First-principles data

vdW-DF-cx gives GeSeS (P42mc, #105) a theoretical density of 4.34 g/cm³ and an E_hull (compound itself excluded from the hull) of 35 meV atom⁻¹. Measurements on GeSeS (β) find a density of 3.6 g/cm³ (phase obtained by shock compression).

r²SCAN predicts that Ba2MgNbO6 (Fm-3m, #225) has a theoretical density of 5.88 g/cm³, an E_hull (compound itself excluded from the hull) of 81 meV atom⁻¹, a cohesive energy of the solid of 5.87 eV/atom and a DOS at the Fermi level of 0.46 per eV per atom.